Relaxed structures from a DFT study of these cases:
- an O vacancy with added H near the interface of monoclinic HfO2(001) on amorphous SiO2
- an O vacancy near the interface of monoclinic HfO2(001) on amorphous SiO2

They can include metastable forms and reference structures, such as a clean host or a free molecule. Learned potentials proposed many of the starting structures, and made any amorphous part.

A periodic cell (HHf50O177Si39, charge +2, net moment 1 μB), relaxed in r2SCAN:
267
Lattice="11.4649 0 0 0.1224 11.5557 0 0 0 26.6217" pbc="T T T"
O 10.302 1.886 0.119
O 1.176 6.738 0.15
O 7.826 8.861 0.059
O 3.801 11.034 0.077
O 6.35 4.249 0.336
O 9.72 5.348 0.475
O 0.617 9.351 0.518
O 7.313 0.263 0.597
O 5.38 7.134 0.602
Hf 3.507 6.71 0.807
Hf 10.003 9.052 1.011
Hf 5.458 0.001 1.137
Hf 0.627 2.179 1.166
Hf 7.963 4.5 1.294
Hf 9.008 0.742 1.401
Hf 4.994 3.377 1.532
Hf 2.463 10.073 1.493
Hf 0.171 5.574 1.56
Hf 6.8 7.938 1.628
O 1.363 0.409 1.675
O 3.76 4.939 1.817
O 8.33 2.652 1.876
O 5.934 9.721 1.919
O 10.677 7.365 1.98
O 7.781 6.189 2.431
O 10.158 10.709 2.384
O 5.584 1.514 2.497
O 0.945 3.734 2.463
O 3.304 8.402 2.504
O 10.826 1.722 2.685
O 8.628 8.67 2.689
O 3.987 11.048 2.712
O 1.734 6.25 2.775
O 6.426 4.027 2.895
O 3.532 2.819 3.117
O 10.321 5.089 3.157
O 1.31 9.784 3.225
O 8.11 0.51 3.285
O 5.863 7.542 3.441
Hf 0.25 0.006 3.652
Hf 2.662 4.612 3.701
Hf 9.534 6.983 3.702
Hf 7.234 2.292 3.809
Hf 4.874 9.341 3.758
Hf 3.982 1.097 4.104
Hf 1.813 7.942 4.111
Hf 8.695 10.272 4.131
Hf 10.919 3.362 4.162
Hf 6.355 5.716 4.227
O 1.973 0.769 4.41
O 8.944 3.009 4.547
O 4.372 5.305 4.517
O 11.273 7.556 4.536
O 6.681 9.986 4.486
O 10.597 10.575 5.019
O 5.895 1.325 5.094
O 1.355 3.641 5.067
O 8.267 5.946 5.104
O 3.683 8.245 5.128
O 11.194 1.484 5.314
O 4.399 10.734 5.332
O 6.683 3.779 5.432
O 2.107 6.09 5.391
O 9.004 8.4 5.36
O 3.617 2.107 5.896
O 10.554 4.42 5.922
O 1.403 8.989 5.877
O 8.312 11.309 5.92
O 5.989 6.627 6.047
Hf 1.613 1.742 6.317
Hf 6.305 10.96 6.331
Hf 8.544 4.064 6.4
Hf 3.954 6.349 6.404
Hf 10.903 8.619 6.354
Hf 9.938 0.424 6.73
Hf 5.369 2.761 6.775
Hf 0.818 5.079 6.807
Hf 7.746 7.36 6.822
Hf 3.139 9.655 6.755
O 2.188 11.458 7.041
O 6.77 9.134 7.12
O 9.026 2.249 7.157
O 4.437 4.554 7.18
O 11.371 6.871 7.237
O 10.922 10.278 7.624
O 6.249 1.042 7.686
O 1.686 3.355 7.702
O 8.618 5.659 7.771
O 4.039 7.957 7.757
O 0.136 1.29 7.947
O 4.814 10.516 7.932
O 7.063 3.62 8.03
O 2.482 5.913 8.042
O 9.392 8.193 8.032
O 8.863 0.078 8.518
O 4.302 2.428 8.549
O 2.029 9.294 8.493
O 11.182 4.706 8.608
O 6.702 7.03 8.684
Hf 1.124 11.116 8.898
Hf 7.951 1.87 8.95
Hf 3.362 4.215 9.013
Hf 5.701 8.806 8.97
Hf 10.262 6.517 9.1
Hf 4.735 0.595 9.321
Hf 0.19 2.9 9.399
Hf 9.41 9.828 9.384
Hf 7.131 5.209 9.484
Hf 2.526 7.56 9.483
O 2.739 0.249 9.677
O 7.423 9.531 9.745
O 9.675 2.43 9.892
O 5.129 4.877 9.897
O 0.566 7.087 9.933
O 11.294 10.136 10.2
O 6.626 0.844 10.278
O 2.057 3.181 10.31
O 9.008 5.369 10.402
O 4.468 7.736 10.396
O 5.168 10.236 10.526
O 0.495 0.996 10.555
O 7.373 3.292 10.572
O 2.868 5.609 10.659
O 9.725 7.92 10.731
O 4.348 1.624 11.086
O 2.145 8.835 11.111
O 9.004 10.959 11.145
O 11.287 3.873 11.27
O 6.749 6.115 11.533
Hf 2.343 1.214 11.558
Hf 9.248 3.619 11.632
Hf 7.092 10.468 11.633
Hf 4.738 5.912 11.677
Hf 0.143 8.241 11.733
Hf 6.162 2.196 11.838
Hf 3.892 9.466 11.924
Hf 10.79 11.541 11.856
Hf 1.584 4.597 12.071
Hf 8.431 7.034 12.438
O 7.559 8.769 12.396
O 3.052 11.137 12.353
O 5.039 3.86 12.529
O 1.492 6.874 12.595
O 11.041 9.83 12.707
O 9.674 1.659 12.812
O 7.249 0.663 12.9
O 2.574 2.894 12.868
O 4.038 7.701 13.013
O 7.643 3.066 13.086
O 9.375 4.949 13.112
O 5.478 10.509 13.107
O 0.742 0.669 13.16
O 10.503 7.079 13.2
O 3.31 5.391 13.312
O 4.813 1.594 13.627
Si 4.025 3.101 13.588
Si 2.742 6.888 13.626
Si 8.289 1.696 13.682
O 0.493 4.78 13.679
Si 10.61 5.59 13.973
Si 5.058 0.044 14.275
O 1.632 9.844 14.288
O 8.062 6.934 14.396
Si 0.873 11.314 14.495
O 10.809 11.05 15.027
O 3.904 3.498 15.105
O 2.32 7.423 15.094
O 3.943 11.058 15.116
O 8.247 1.651 15.302
O 6.178 0.228 15.408
O 8.967 9.131 15.521
O 10.423 5.405 15.568
Si 1.626 8.82 15.564
O 1.545 0.428 15.76
Si 8.227 7.693 15.8
O 11.534 8.673 15.96
Si 10.353 9.804 15.98
Si 6.928 1.367 16.263
O 6.049 2.733 16.434
Si 2.93 11.14 16.36
Si 4.658 3.579 16.524
O 6.781 7.891 16.473
O 2.46 9.614 16.72
O 4.823 5.16 16.806
O 9.05 6.937 17.003
Si 10.264 5.881 17.106
O 10.203 10.39 17.462
O 3.464 0.326 17.628
O 3.621 2.971 17.591
O 0.16 6.597 17.608
O 7.217 0.76 17.731
O 4.583 7.689 17.717
Si 6.094 8.291 17.866
Si 4.203 6.125 17.96
O 6.312 9.879 18.001
O 2.618 5.959 18.11
O 10.009 4.709 18.242
Si 3.157 1.699 18.449
O 1.575 1.729 18.75
Si 1.22 6.356 18.795
Si 7.061 11.084 18.776
Si 10.089 10.593 19.043
O 4.923 5.62 19.319
O 6.653 7.615 19.255
O 10.806 0.352 19.448
O 8.509 10.697 19.41
Si 10.708 4.377 19.699
O 0.651 5.179 19.75
O 1.396 7.691 19.679
O 4.045 1.741 19.791
O 10.776 9.345 19.822
Si 0.416 1.477 19.853
O 11.021 2.825 19.98
O 6.031 11.44 19.969
Si 6.115 6.352 20.113
O 7.329 5.33 20.376
Si 0.731 8.913 20.464
O 1.812 10.132 20.453
Si 4.858 0.776 20.794
O 9.78 4.819 20.96
O 1.197 1.021 21.233
Si 8.311 4.916 21.587
O 5.453 6.724 21.57
Si 2.195 11.24 21.574
O 3.803 11.496 21.585
O 5.801 1.601 21.812
O 0.475 8.536 22.033
O 5.273 4.092 22.1
O 7.789 3.498 22.246
Si 6.296 2.927 22.57
Si 5.025 5.593 22.643
O 8.247 6.105 22.724
O 1.702 10.637 23.035
O 3.516 5.632 23.166
Si 0.682 9.387 23.378
O 10.743 9.938 23.947
O 5.952 5.764 23.97
Si 7.348 6.544 24.001
O 6.157 2.567 24.173
O 1.532 4.499 24.18
O 7.04 8.124 24.187
O 9.839 0.783 24.33
O 10.752 3.187 24.427
O 4.294 0.678 24.469
Si 3.082 4.794 24.482
O 8.193 10.389 24.472
O 1.24 8.431 24.562
O 3.699 3.286 24.671
O 10.771 5.712 24.741
Si 9.703 10.802 24.796
H 1.566 1.378 24.894
Si 4.81 2.154 24.973
Si 0.194 4.405 25.008
Si 4.302 10.741 25.132
Si 10.741 1.781 25.158
Si 7.222 9.347 25.222
O 8.153 6.1 25.343
O 5.808 10.144 25.509
O 0.858 1.357 25.551
O 3.403 5.641 25.794
Si 9.695 6.327 25.757
O 10.118 7.842 26.006
Si 1.316 8.232 26.148
O 9.886 10.788 26.42
O 4.906 1.957 26.612
O 0.542 4.06 26.599
O 2.868 8.583 26.589

A periodic cell (HHf50O177Si39, charge +2, net moment 1 μB), relaxed in r2SCAN:
267
Lattice="11.4649 0 0 0.1224 11.5557 0 0 0 26.6217" pbc="T T T"
O 0.49 4.128 0.01
O 7.805 8.862 0.041
O 10.225 1.933 0.118
O 3.807 11.063 0.074
O 1.301 6.716 0.155
O 6.308 4.284 0.324
O 9.67 5.36 0.488
O 0.631 9.319 0.51
O 7.322 0.256 0.598
O 5.28 7.09 0.703
Hf 10.009 9.046 1.014
Hf 0.622 2.143 1.082
Hf 3.372 6.815 1.073
Hf 5.594 11.549 1.126
Hf 7.929 4.487 1.29
Hf 9.027 0.75 1.394
Hf 4.964 3.37 1.521
Hf 2.45 10.123 1.489
Hf 0.146 5.552 1.565
Hf 6.777 7.924 1.607
O 1.335 0.37 1.735
O 3.642 4.874 1.692
O 8.279 2.645 1.882
O 5.922 9.708 1.911
O 10.698 7.363 1.987
O 7.762 6.18 2.429
O 10.151 10.69 2.398
O 5.565 1.501 2.489
O 0.934 3.748 2.466
O 3.307 8.383 2.506
O 10.805 1.702 2.684
O 1.78 6.278 2.737
O 8.615 8.654 2.675
O 3.982 11.03 2.72
O 6.39 4.028 2.883
O 3.547 2.825 3.14
O 10.314 5.087 3.156
O 1.321 9.769 3.233
O 8.107 0.508 3.289
O 5.873 7.553 3.449
Hf 0.245 0.011 3.648
Hf 2.626 4.579 3.69
Hf 9.519 6.979 3.696
Hf 7.223 2.286 3.795
Hf 4.888 9.346 3.769
Hf 3.979 1.085 4.11
Hf 10.913 3.334 4.136
Hf 1.784 7.95 4.139
Hf 8.698 10.271 4.12
Hf 6.345 5.71 4.218
O 1.972 0.765 4.418
O 8.93 3.013 4.533
O 4.345 5.334 4.457
O 11.26 7.543 4.544
O 6.678 9.995 4.48
O 10.591 10.56 5.025
O 5.889 1.319 5.093
O 1.347 3.623 5.062
O 8.259 5.942 5.099
O 3.669 8.249 5.124
O 11.187 1.474 5.313
O 4.399 10.731 5.339
O 6.668 3.78 5.42
O 2.084 6.077 5.379
O 8.989 8.392 5.352
O 3.612 2.093 5.903
O 10.547 4.403 5.912
O 1.388 8.977 5.897
O 8.31 11.297 5.921
O 5.973 6.611 6.041
Hf 1.606 1.733 6.317
Hf 6.306 10.959 6.333
Hf 8.54 4.057 6.385
Hf 3.937 6.345 6.387
Hf 10.878 8.617 6.359
Hf 9.932 0.416 6.728
Hf 5.365 2.757 6.769
Hf 0.799 5.07 6.801
Hf 7.732 7.349 6.815
Hf 3.135 9.652 6.76
O 2.179 11.45 7.042
O 9.015 2.24 7.147
O 6.755 9.123 7.11
O 4.416 4.546 7.153
O 11.355 6.864 7.234
O 10.914 10.27 7.632
O 6.243 1.037 7.685
O 1.676 3.351 7.699
O 4.032 7.947 7.748
O 8.61 5.652 7.764
O 0.129 1.284 7.946
O 4.807 10.511 7.933
O 7.053 3.615 8.021
O 2.472 5.91 8.032
O 9.378 8.19 8.025
O 8.857 0.075 8.518
O 4.3 2.428 8.547
O 2.03 9.292 8.498
O 11.171 4.7 8.606
O 6.696 7.025 8.678
Hf 7.944 1.867 8.944
Hf 1.117 11.111 8.899
Hf 3.351 4.212 9.002
Hf 5.694 8.801 8.966
Hf 10.254 6.513 9.095
Hf 4.729 0.593 9.319
Hf 0.183 2.895 9.396
Hf 9.405 9.824 9.383
Hf 7.123 5.202 9.475
Hf 2.519 7.552 9.478
O 2.732 0.25 9.674
O 7.415 9.53 9.736
O 9.668 2.429 9.885
O 5.119 4.877 9.883
O 0.558 7.083 9.929
O 11.29 10.129 10.203
O 6.621 0.84 10.275
O 2.052 3.178 10.304
O 8.999 5.368 10.399
O 4.461 7.731 10.39
O 5.161 10.232 10.523
O 0.487 0.991 10.554
O 7.365 3.289 10.565
O 2.859 5.606 10.652
O 9.717 7.918 10.724
O 4.343 1.619 11.084
O 2.14 8.828 11.11
O 8.999 10.952 11.144
O 11.281 3.868 11.266
O 6.741 6.108 11.524
Hf 2.336 1.211 11.555
Hf 9.242 3.615 11.626
Hf 7.085 10.463 11.628
Hf 4.731 5.907 11.668
Hf 0.138 8.238 11.73
Hf 6.156 2.192 11.833
Hf 3.886 9.462 11.92
Hf 10.785 11.534 11.857
Hf 1.577 4.594 12.067
O 3.046 11.134 12.348
Hf 8.425 7.027 12.422
O 7.547 8.76 12.383
O 5.033 3.857 12.522
O 1.486 6.871 12.594
O 11.037 9.824 12.711
O 9.668 1.655 12.809
O 7.244 0.659 12.897
O 2.568 2.891 12.863
O 4.035 7.695 13.006
O 7.638 3.062 13.08
O 9.368 4.943 13.105
O 5.473 10.506 13.104
O 0.74 0.668 13.158
O 10.497 7.073 13.19
O 3.304 5.386 13.306
O 4.809 1.593 13.624
Si 4.02 3.099 13.583
Si 2.738 6.885 13.622
Si 8.283 1.692 13.679
O 0.486 4.776 13.675
Si 10.601 5.585 13.966
Si 5.057 0.042 14.272
O 1.634 9.847 14.287
O 8.059 6.93 14.382
Si 0.875 11.317 14.495
O 10.813 11.055 15.032
O 3.895 3.494 15.1
O 2.322 7.426 15.09
O 3.943 11.058 15.116
O 8.243 1.651 15.299
O 6.178 0.226 15.405
O 8.977 9.13 15.494
O 10.412 5.4 15.561
Si 1.63 8.823 15.562
O 1.549 0.433 15.757
Si 8.23 7.699 15.778
O 11.539 8.676 15.959
Si 10.355 9.804 15.976
Si 6.923 1.368 16.26
O 6.042 2.733 16.427
O 6.782 7.925 16.44
Si 2.931 11.144 16.361
Si 4.651 3.579 16.518
O 2.462 9.616 16.719
O 4.821 5.161 16.792
O 9.044 6.943 16.989
Si 10.256 5.883 17.098
O 10.186 10.375 17.461
O 3.463 0.331 17.628
O 3.616 2.976 17.589
O 0.161 6.591 17.591
O 7.21 0.766 17.73
O 4.593 7.693 17.705
Si 6.101 8.304 17.84
Si 4.209 6.13 17.946
O 6.297 9.89 18.008
O 2.625 5.967 18.106
O 10.001 4.72 18.244
Si 3.147 1.704 18.448
O 1.565 1.734 18.743
Si 1.22 6.359 18.781
Si 7.051 11.094 18.781
Si 10.08 10.593 19.042
O 6.694 7.607 19.204
O 4.942 5.623 19.301
O 10.795 0.357 19.432
O 8.499 10.7 19.411
Si 10.71 4.383 19.695
O 0.657 5.179 19.736
O 1.388 7.697 19.659
Si 0.407 1.477 19.849
O 4.031 1.75 19.793
O 10.767 9.35 19.829
O 11.014 2.829 19.974
O 6.027 11.459 19.976
Si 6.152 6.355 20.068
O 7.349 5.322 20.353
Si 0.726 8.911 20.462
O 1.805 10.13 20.453
Si 4.84 0.785 20.799
O 9.796 4.839 20.965
O 1.185 1.016 21.224
O 5.495 6.764 21.523
Si 8.32 4.91 21.576
Si 2.178 11.237 21.583
O 3.79 11.499 21.587
O 5.775 1.628 21.815
O 0.477 8.505 22.025
O 5.34 4.143 22.1
O 7.817 3.483 22.227
Si 6.318 2.936 22.567
Si 5.048 5.644 22.589
O 8.203 6.097 22.717
O 1.685 10.607 23.027
O 3.518 5.639 23.066
Si 0.685 9.352 23.377
O 5.889 5.905 23.975
Si 7.342 6.616 23.983
O 10.733 9.835 23.977
O 7.088 8.205 24.143
O 6.16 2.611 24.171
O 10.061 0.742 24.345
O 1.549 4.736 24.312
O 4.329 0.711 24.443
O 10.882 3.143 24.409
Si 3.114 4.84 24.407
O 8.232 10.474 24.503
O 1.281 8.394 24.552
O 3.732 3.368 24.661
O 10.681 5.67 24.731
Si 9.774 10.809 24.811
Si 4.805 2.182 24.96
Si 0.175 4.416 25.031
Si 4.295 10.791 25.121
Si 10.934 1.755 25.215
Si 7.245 9.417 25.209
O 8.099 6.148 25.343
H 4.61 5.982 25.522
O 5.811 10.182 25.493
O 3.657 5.806 25.666
O 0.954 1.487 25.79
Si 9.65 6.321 25.763
O 10.124 7.816 26.027
Si 1.366 8.227 26.139
O 9.913 10.777 26.445
O 4.904 1.98 26.595
O 2.902 8.604 26.602

A periodic cell (HHf50O177Si39, charge +2, net moment 1 μB), relaxed in r2SCAN:
267
Lattice="11.4649 0 0 0.1224 11.5557 0 0 0 26.6217" pbc="T T T"
O 10.254 1.928 0.117
O 7.848 8.904 0.096
O 3.892 11.228 0.098
O 1.296 6.769 0.175
O 6.327 4.088 0.312
O 7.337 0.329 0.528
O 9.683 5.317 0.498
O 5.427 7.128 0.542
O 0.65 9.343 0.52
Hf 3.546 6.704 0.736
Hf 10.038 9.024 1.028
Hf 0.64 2.134 1.091
Hf 5.717 11.384 1.19
Hf 7.947 4.428 1.267
Hf 9.06 0.728 1.38
Hf 0.186 5.547 1.547
Hf 2.469 10.078 1.543
Hf 4.942 3.412 1.58
Hf 6.853 7.841 1.622
O 1.386 0.374 1.756
O 8.337 2.623 1.913
O 3.776 5.005 1.855
O 10.705 7.339 1.99
O 6.005 9.632 1.978
O 5.532 1.492 2.375
O 0.954 3.716 2.444
O 7.783 6.115 2.415
O 10.152 10.677 2.407
O 3.305 8.357 2.504
O 10.811 1.671 2.684
O 8.645 8.611 2.698
O 4.031 10.965 2.736
O 1.686 6.217 2.823
O 6.405 3.993 2.894
O 3.521 2.809 3.119
O 8.03 0.433 3.222
O 10.328 5.053 3.153
O 1.309 9.745 3.225
O 5.863 7.47 3.412
Hf 2.624 4.602 3.725
Hf 9.552 6.935 3.707
Hf 0.37 11.549 3.656
Hf 7.242 2.245 3.784
Hf 4.877 9.264 3.789
Hf 3.968 1.063 4.086
Hf 10.918 3.319 4.13
Hf 1.805 7.907 4.111
Hf 8.694 10.234 4.129
Hf 6.345 5.668 4.245
O 1.983 0.721 4.43
O 8.938 2.946 4.548
O 4.362 5.258 4.542
O 6.682 9.912 4.51
O 11.27 7.524 4.553
O 5.875 1.283 5.04
O 10.587 10.541 5.025
O 1.342 3.601 5.064
O 8.262 5.91 5.1
O 3.678 8.193 5.139
O 11.201 1.446 5.314
O 4.4 10.686 5.343
O 6.683 3.736 5.427
O 2.101 6.051 5.408
O 9.004 8.366 5.37
O 3.617 2.077 5.884
O 10.546 4.386 5.906
O 1.401 8.963 5.88
O 8.302 11.31 5.891
O 5.984 6.607 6.047
Hf 1.612 1.71 6.322
Hf 6.301 10.925 6.329
Hf 8.545 4.029 6.395
Hf 3.947 6.314 6.418
Hf 10.899 8.594 6.362
Hf 9.932 0.394 6.728
Hf 5.359 2.732 6.764
Hf 0.798 5.045 6.81
Hf 7.745 7.333 6.824
Hf 3.132 9.624 6.765
O 6.777 9.113 7.135
O 2.193 11.432 7.055
O 9.034 2.224 7.164
O 4.444 4.525 7.193
O 11.367 6.843 7.245
O 10.918 10.254 7.63
O 6.241 1.02 7.666
O 1.681 3.329 7.701
O 8.614 5.632 7.766
O 4.035 7.931 7.765
O 0.133 1.262 7.949
O 4.813 10.488 7.941
O 7.061 3.592 8.027
O 9.389 8.167 8.041
O 2.48 5.883 8.051
O 8.844 0.046 8.507
O 4.292 2.398 8.541
O 2.019 9.265 8.499
O 11.17 4.677 8.608
O 6.698 7.005 8.685
Hf 7.949 1.847 8.948
Hf 1.12 11.09 8.905
Hf 3.359 4.189 9.019
Hf 5.699 8.783 8.979
Hf 10.259 6.494 9.105
Hf 4.728 0.572 9.32
Hf 0.185 2.873 9.402
Hf 9.403 9.805 9.389
Hf 7.126 5.183 9.479
Hf 2.521 7.534 9.492
O 2.735 0.221 9.688
O 7.419 9.504 9.758
O 9.67 2.401 9.897
O 5.125 4.854 9.901
O 0.561 7.061 9.944
O 11.286 10.113 10.207
O 6.618 0.825 10.273
O 2.051 3.159 10.311
O 9.003 5.344 10.395
O 4.464 7.714 10.401
O 5.165 10.216 10.534
O 0.491 0.973 10.556
O 7.369 3.271 10.567
O 2.863 5.588 10.665
O 9.719 7.899 10.739
O 4.343 1.61 11.084
O 2.142 8.82 11.115
O 8.998 10.947 11.144
O 11.283 3.854 11.271
O 6.747 6.099 11.534
Hf 2.338 1.199 11.562
Hf 9.244 3.604 11.63
Hf 7.087 10.453 11.64
Hf 4.735 5.897 11.68
Hf 0.136 8.227 11.741
Hf 6.155 2.182 11.834
Hf 3.886 9.455 11.931
Hf 10.783 11.527 11.86
Hf 1.576 4.584 12.077
Hf 8.423 7.021 12.443
O 7.554 8.758 12.405
O 3.054 11.129 12.366
O 5.035 3.848 12.526
O 1.487 6.865 12.604
O 11.037 9.819 12.716
O 9.67 1.648 12.815
O 7.246 0.655 12.901
O 2.57 2.884 12.868
O 4.037 7.69 13.018
O 7.638 3.058 13.08
O 9.368 4.939 13.108
O 5.479 10.502 13.117
O 0.742 0.664 13.154
O 10.497 7.068 13.207
O 3.305 5.382 13.314
O 4.807 1.587 13.63
Si 4.022 3.093 13.588
Si 2.74 6.881 13.632
Si 8.284 1.691 13.683
O 0.483 4.769 13.684
Si 10.598 5.578 13.978
Si 5.063 0.04 14.284
O 1.638 9.846 14.292
O 8.056 6.928 14.402
Si 0.882 11.318 14.495
O 10.822 11.062 15.038
O 3.9 3.506 15.1
O 2.324 7.426 15.098
O 3.957 11.046 15.133
O 8.245 1.665 15.303
O 6.182 0.243 15.416
O 8.989 9.14 15.481
O 10.4 5.391 15.571
Si 1.632 8.825 15.569
O 1.561 0.443 15.748
Si 8.239 7.716 15.788
O 11.542 8.681 15.969
Si 10.36 9.811 15.981
Si 6.924 1.393 16.264
O 6.042 2.757 16.427
Si 2.933 11.149 16.366
Si 4.65 3.601 16.519
O 6.799 7.973 16.454
O 2.458 9.624 16.728
O 4.822 5.181 16.799
O 9.06 6.964 16.996
Si 10.262 5.891 17.105
O 10.179 10.376 17.467
O 3.447 0.349 17.634
O 3.606 2.996 17.58
O 0.185 6.58 17.576
O 7.214 0.808 17.741
O 4.598 7.726 17.69
Si 6.095 8.364 17.838
Si 4.23 6.163 17.954
O 6.265 9.956 17.997
O 2.65 5.989 18.135
O 9.997 4.746 18.265
Si 3.125 1.729 18.438
O 1.544 1.765 18.736
Si 1.231 6.372 18.784
Si 7.043 11.136 18.787
Si 10.071 10.614 19.045
O 6.688 7.707 19.217
O 4.991 5.682 19.301
O 10.78 0.386 19.421
O 8.488 10.721 19.409
O 1.372 7.723 19.646
Si 10.712 4.412 19.716
O 0.666 5.197 19.743
Si 0.392 1.503 19.848
O 4.006 1.781 19.784
O 10.762 9.384 19.849
O 11.002 2.854 19.992
O 6.032 11.514 19.993
Si 6.161 6.456 20.091
O 7.388 5.465 20.39
Si 0.725 8.933 20.464
O 1.811 10.148 20.454
Si 4.825 0.836 20.795
O 9.812 4.881 20.99
O 1.174 1.032 21.218
O 5.481 6.874 21.527
Si 8.341 5.006 21.607
Si 2.174 11.261 21.581
O 3.786 11.542 21.593
O 5.733 1.723 21.803
O 5.28 4.255 22.028
O 0.491 8.52 22.028
O 7.778 3.579 22.216
Si 6.266 3.064 22.508
Si 5.021 5.75 22.591
O 8.268 6.158 22.781
O 1.688 10.629 23.029
O 3.504 5.823 23.092
Si 0.697 9.363 23.381
O 5.919 5.894 23.939
Si 7.341 6.617 24.03
O 10.739 9.825 23.986
O 6.084 2.736 24.128
O 1.463 4.806 24.146
O 7.09 8.209 24.209
O 3.563 3.364 24.268
O 4.37 0.726 24.411
O 10.095 0.732 24.355
O 10.9 3.127 24.4
Si 3.035 4.921 24.354
O 8.244 10.479 24.527
O 1.302 8.42 24.562
Si 4.655 2.298 24.718
O 10.623 5.648 24.723
Si 9.793 10.807 24.823
Si 0.178 4.432 24.984
Si 4.351 10.825 25.144
Si 10.972 1.752 25.215
Si 7.28 9.418 25.257
O 8.065 6.138 25.414
O 5.842 10.2 25.573
O 3.491 5.574 25.747
O 0.993 1.477 25.795
Si 9.633 6.296 25.787
O 10.106 7.795 26.046
Si 1.394 8.261 26.15
O 4.44 2.213 26.438
O 9.931 10.777 26.459
H 3.83 1.442 26.562
O 0.543 4.142 26.583
O 2.946 8.662 26.581
